{"compound": "defect in Si with 1 extra C and 1 extra Si (q = +2, structure 996418)", "method": "PBEsol", "energy from the start [eV]": -0.44}